{"compound": "Fe2PbO4", "space_group": "Ama2, #40", "method": "DFT-PBEsol", "remark": "not the ground state", "formation energy [eV/atom]": -1.10}